DFT results

compound; symmetry; functional; calculated minimum direct band gap [eV]
tetragonal AlH5Li2; #123; r²SCANh; 3.261